* N on O's site near the interface of amorphous Al2O3 on amorphous InGaZnO4, 0.6 Å into the amorphous InGaZnO4 from interface 2: HISS (remark: one site in one model; a metastable level in HSE06; the glass itself may hold the carrier; includes a wider rearrangement of the stack; an unsure charge correction; its depth differs with its charge; the same calculation in HSE06 missed its lab check) ε(+4/+3) − E_VBM, a-InGaZnO4 2.86 eV
* alpha-alumina, complex formed by a C atom occupying an O lattice site and a La atom occupying an Al lattice site (C_O–La_Al), charge 0, atom: Al with 4 O at 1.76 to 2.19 Å and 1 C at 1.91 Å, 1.9 Å from the defect: PBEsol ΔSCF on r2SCAN geometries (remark: such values missed their lab check, which had only other elements) ΔBE(Al 2p) vs. defect-free bulk -0.78 eV